Simulation summary

RPBE//rev-vdW-DF2 run on step HCOOH* + F* → HCOO* + HF* on Mo(110) with a preadsorbed F coverage of 10.7 nm⁻², 1.12 nm² surface supercell (remark: the layer has a lower arrangement that the search missed; the layer rearranges into a higher form than its reference, and a lower one may exist) finished: transition-state destabilization relative to the clean surface, both energies referenced to the gas (positive = less stable) = 0.80 eV
GGA-PBEsol run on cubic In2O3, sodium on the indium site, neutral defect on the C2 indium site finished: separation between the sodium atom and each of its 2 nearest oxygen atoms = 2.23 Å, Na–O bond-stretching force constant (2 nearest O neighbours) = 2.6 eV/Å², Na–O distance (3rd to 4th nearest O atoms) = 2.25 Å, Na–O bond-stretching force constant k (3rd–4th closest O atoms) = 2.3 eV/Å², Na–O distance (5th to 6th nearest O atoms) = 2.30 Å, Na–O stretching force constant for the 5th to 6th nearest O atoms = 1.5 eV/Å²
HSE06 on r²SCAN geometries run on Ga2O3 (amorphous), O atom (bonded to 3 Ga; to 4 Ga without the defect; 3.40 Å from the defect) at interstitial H (charge -1; as a hydroxyl; nearest metals Ga at 2.4 Å, Ga at 2.4 Å, Ga at 2.8 Å, Ga at 3.0 Å and Ga at 3.3 Å) (remark: such values missed their lab check; a learned potential made the glass; metals trap two of the electrons, and in HSE06 such forms are almost never as stable as charge +1; includes a lasting rearrangement of the glass) finished: NQCC C_Q for ¹⁷O = 5.33 MHz
r²SCAN run on InGaZnO4 (amorphous), O atom (bonded to 3 In and 1 Ga at 1.98 to 2.24 Å), defect-free, melt-quenched sample 5 (remark: such values missed their lab check; a learned potential made the glass) finished: NQCC C_Q for ¹⁷O = 2.11 MHz, electric field gradient asymmetry parameter = 0.28
r²SCAN+SOC run on YGa2 (P6/mmm, No. 191), after r2SCAN structural relaxation (remark: the lattice has imaginary phonons at 295 K in one or more functionals) finished: average carrier speed at the Fermi level = 7.29 ×10⁵ m/s
rev-vdW-DF2 run on reaction IrF6(g) + 3/2 SiHCl3(g) + 3/2 H2(g) → Ir(s) + 3/2 SiF4(g) + 9/2 HCl(g) (remark: this method missed its lab check, putting depositions too far uphill) finished: reaction energy without zero-point or thermal corrections = -10.09 eV, Gibbs free energy of reaction at 200 °C and 1 bar partial pressure of each gas = -11.38 eV, Gibbs free energy of reaction at 300 °C and 1 bar partial pressure of each gas = -11.65 eV, Gibbs free energy of reaction at 400 °C and 1 bar partial pressure of each gas = -11.91 eV
PBEsol ΔSCF on r²SCAN geometries run on zinc-blende SiGe, hydrogen–oxygen defect pair (H_i–O_i), an ordered alloy, charge +1, atom: Si with 1 O at 1.73 Å and 3 Ge at 2.37 to 2.39 Å, 1.7 Å from the defect (remark: such values missed their lab check; one k-point can split like atoms by about 0.3 eV; the frozen core may make Si's shifts 10 to 20% too large) finished: ΔBE(Si 2p) vs. defect-free bulk = 1.00 eV
PBEsol on r²SCAN geometries run on CdTe (F-43m, No. 216), intrinsic stacking fault (ISF) on (111), ε_zz = +3% (z ∥ plane normal), enthalpy at the corresponding fixed σ_zz (remark: not checked against measurements) finished: planar fault energy = 9.1 mJ/m²
PBEsol on HSE06 geometries run on bilayer of a-SiO2 on top of a-InGaZnO4, Ga vacancy with added H (charge -2; 2.9 Å into the amorphous InGaZnO4 from the interface; nearest its centre are H at 0.7 Å, O at 1.3 Å and O at 1.7 Å) in a stack (remark: atoms' shifts narrowly missed their lab check; one small model of the interface; includes a wider rearrangement of the stack) finished: defect-induced initial-state Ga 2p CLS of a single atom at 3.1 Å from the centre of the defect = -0.63 eV, initial-state contribution to the defect-induced In 3d binding-energy shift ΔE_B of an individual atom 3.1 Å from the defect center (algebraically lower of 2 distinct shifts at that distance) = -0.73 eV, defect-induced chemical shift of the indium 3d binding energy (initial state, one atom, higher-valued of 2 environments at 3.1 Å from the defect centre) = -0.64 eV, defect-induced initial-state Ga 2p CLS of a single atom at 3.2 Å from the centre of the defect = -0.36 eV, initial-state contribution to the defect-induced O 1s binding-energy shift ΔE_B of an individual atom 3.3 Å from the defect center (algebraically lower of 2 distinct shifts at that distance) = -0.79 eV, defect-induced chemical shift of the oxygen 1s binding energy (initial state, one atom, higher-valued of 2 environments at 3.3 Å from the defect centre) = -0.60 eV
r²SCAN+rVV10 run on Al0.75Sc0.25N in the wurtzite structure with 2.08% C and 2.08% O anion substitution, 0 GPa, Al36Sc12CN46O quasirandom supercell, single configuration, one polar domain finished: frozen-ion piezoelectric constant e33 = -0.48 C/m2, internal-strain term of e33 = 2.87 C/m2, clamped-ion component C33 of the elastic tensor = 383 GPa
r²SCAN run on sapphire (Al2O3), silicon–vacancy defect pair (Si_Al–Va_O), charge -1, atom: O with 1 Si at 1.84 Å and 3 Al at 1.86 to 2.14 Å, 1.8 Å from the defect finished: ground-state q_Bader(O) = -1.68 e, Δq_Bader(O) relative to the pristine bulk = -0.01 e
r²SCAN+rVV10 run on Pt (111), bare, reaction MoCl5 → MoCl4* + Cl* at a full inhibitor layer of trimethoxy(propyl)silane (bound by Si(nPr)(OMe)3 → SiC6H15O3* + ½ H2; 1.8 per nm²), 1.67 nm² surface unit cell (remark: the inhibitors move aside, over an unknown barrier) finished: transition-state Bader charge of the reacting Mo atom = 1.65 e, transition-state Bader charge of the reacting Cl atom = -0.42 e
r²SCAN run on Mn at the coincidence interface of Cu(111) with Ta-terminated WC-type TaN(0001), one solute atom per 0.66 nm², matched at 4:3 surface cells, rotated by 30°, TaN strained by -0.6% and -0.6% (remark: this method missed its lab check; an idealized interface, with no sites tried inside the TaN; the host has moments that may be an artifact; the conductor would break within itself first) finished: change in ideal work of separation per segregant atom, Rice-Wang thermodynamic model, segregant on the TaN fracture surface (negative if embrittling) = -0.12 eV, change in ideal work of separation per unit area on solute segregation, solute remaining on the TaN surface = -0.03 J m⁻²
r²SCAN with semicore states run on amorphous InGaZnO_x (In/Ga/Zn molar ratio 4/2/3), O atom (bonded to 2 In and 2 Zn at 1.98 to 2.16 Å), defect-free, melt-quenched sample 2 (remark: such values missed their lab check; a learned potential made the glass) finished: NQCC C_Q for ¹⁷O = 2.59 MHz
transition-state theory on rev-vdW-DF2//r²SCAN+rVV10 run on methyl-functionalized amorphous SiO2 (model of SiOCH) with 2.8 Si-CH3/nm² and 1.4 OH/nm², H2 adsorbed on a full inhibitor layer of (dimethylamino)trimethylsilane (bound by SiMe3(NMe2) + H* → SiC3H9* + C2H7N; 0.7 per nm²), surface cell area 1.45 nm², p = 10 Pa (remark: r2SCAN+rVV10 missed its lab check on layers' densities and losses; one patch of a glass that a learned potential made; the slab may have a lower form) finished: lg θ_eq for molecular adsorption at 250 °C, with no reactions considered = -6.6
DD-PBE0 run on H_i defect in amorphous In-Ga-Zn oxide, cation ratio In:Ga:Zn = 1:2:1, N = 171 atoms, sample 1, E_F − E_CBM = 0, with respect to ½H2 (remark: a learned potential made the glass; not checked against measurements; includes a lasting rearrangement of the glass) finished: formation energy of the charge -1 defect at its most stable site as an OH group with two electrons trapped alongside = -0.14 eV
PBEsol on HSE06 geometries run on wurtzite GaN (P63mc), P on N's site next to a vacancy of N, charge 0, spin 1/2, about Cs symmetry, nucleus: Ga with 2 N at 1.96 Å, 1 P at 2.26 Å and 1 Ga at 2.65 Å, 3.15 Å from the atom with the most spin finished: ⁶⁹Ga quadrupole coupling constant = 14.8 MHz, Voronoi spin population of the atom = 0.132 electrons
r²SCAN ΔSCF on r²SCAN+rVV10 geometries run on bare, unpassivated (100) TiN, N atom (bonded to 2 C and Ta; N-C 1.44 to 1.46 Å, N-Ta 2.05 Å) of intact adsorbed Ta(NMe2)5, surface coverage 0.86 nm⁻² (remark: not checked against measurements; the hole is probably overscreened in this small cell) finished: core-level N 1s binding-energy shift (relative to N bonded to 2 C and Ta in gaseous Ta(NMe2)5, 1.45, 1.45 and 2.04 Å from its heavy neighbours, after adding the adsorbate-free surface's work function) = -1.43 eV, final-state (screening) part of the N 1s shift (relative to N bonded to 2 C and Ta in gaseous Ta(NMe2)5, 1.45, 1.45 and 2.04 Å from its heavy neighbours, after adding the adsorbate-free surface's work function) = -1.99 eV
TASK on r²SCAN geometries run on Sb-doped Si3Ge (P-4m2, 2.08% of Si sites substituted, 7.5×10²⁰ cm⁻³), ordered alloy, periodic array of neutral dopants, site beside 2 Si and 2 Ge, at the undoped r2SCAN lattice, site symmetry mm2, no spin-orbit coupling (remark: not checked against measurements; another form is close in energy, and other methods may prefer it) finished: energy of the conduction valley at 0.33 of the way from Γ to Z relative to the band edge (undoped host) = 0.254 eV, change on doping in the energy of the conduction valley at 0.33 of the way from Γ to Z relative to the band edge = 0.001 eV
transition-state theory on optB88-vdW//r²SCAN+rVV10 (no better than guessing on published processes) run on bare TiN(100) substrate compared with an amorphous Si3N4 substrate exposing 4.3 NH2 and 4.3 NH sites per nm², initial uptake of bis(cyclopentadienyl)ruthenium after the inhibitor bis(dimethylamino)dimethylsilane (100 Pa; a full layer wherever it stays), precursor pressure at the surface 10 Pa (remark: r2SCAN+rVV10 missed its lab check on sticking probabilities; first steps on ideal surfaces, not a film's selectivity; one patch of a glass that a learned potential made; the limits are for a further step that takes 1 s or no time; the slab has a lower form; this approach missed its lab check on selectivity; uptake on TiN(100) is rough) finished: lower bound on log10 of the TiN(100):Si3N4 uptake-rate ratio at 150 °C = 5.1, lower bound on log10 of the TiN(100):Si3N4 uptake-rate ratio at 250 °C = 4.3, lower bound on log10 of the TiN(100):Si3N4 uptake-rate ratio at 350 °C = 7.7, upper bound of the log10 uptake-rate ratio of TiN(100) to Si3N4 at 150 °C = 8.1, upper bound of the log10 uptake-rate ratio of TiN(100) to Si3N4 at 250 °C = 6.7, upper bound of the log10 uptake-rate ratio of TiN(100) to Si3N4 at 350 °C = 10.7
r²SCAN run on wurtzite Al0.75Sc0.25N:Zn (6.25% of cation sites) with compensating N vacancies (2.08% of N sites), 0 GPa, Al33Sc12Zn3N47 quasirandom supercell, single configuration, one polar domain (remark: the same calculation in r2SCAN+rVV10 missed its lab check) finished: piezoelectric strain constant d33 = 12.8 pm/V, piezoelectric strain constant d31 = -4.8 pm/V, piezoelectric strain constant d15 = -3.0 pm/V, d33,f (clamped film, along c) = 8.12 pm/V
transition-state theory with Eckart tunneling on CCSD(T)//ωB97X-D3(BJ) run on the gas-phase oxidative addition Ni(CO)3 + CH4 → NiH(CH3)(CO)3 (remark: the same calculation in ωB97M-V missed its lab check on rates; a large T1 diagnostic; a far lower saddle may exist; may be far slower at low pressure; its basis overbinds saddles with such heavy atoms, so the barrier is probably too low) finished: log10 k at 100 °C (high-pressure limit, k in cm³ molecule⁻¹ s⁻¹) = -40.9, log10 k at 200 °C (high-pressure limit, k in cm³ molecule⁻¹ s⁻¹) = -34.9, log10 k at 300 °C (high-pressure limit, k in cm³ molecule⁻¹ s⁻¹) = -31.0, log10 k at 400 °C (high-pressure limit, k in cm³ molecule⁻¹ s⁻¹) = -28.2
r²SCAN + Landauer transport run on NiAl bicrystal (CsCl structure type) with Al atoms replaced by Si at its Σ9 (221)[1-10] symmetric tilt boundary, 4.06 at/nm² of solute (remark: this method missed its lab check on pure metals' clean boundaries; a lower structure may exist; may not be converged) finished: segregation-induced change in GB specific resistance = -0.090 fΩ m², Sharvin-corrected specific resistance = 1.02 fΩ m², mean probability of electron backscattering at the interface = 52.1 %, conductance per area from the Landauer formula = 0.5083 ×10¹⁵ S/m²
HSE06 + Boltzmann transport with a constant mean free path run on inverse perovskite Ti3AlN, after r2SCAN structural relaxation (remark: the same calculation in r2SCAN missed its lab check; the lattice has imaginary phonons at 295 K in one or more functionals) finished: n_H(295 K) from the magnitude of the mean Hall coefficient = 6.20 ×10²² cm⁻³, μ_H/λ at 295 K (mean free path λ in nm) = 0.473 cm² V⁻¹ s⁻¹